First-principles data

Calculations on Be<sub>2</sub>BaSi<sub>2</sub>O<sub>7</sub> (space group Pnma, orthorhombic) with r2SCAN yield a formation energy of -3.2 eV/atom.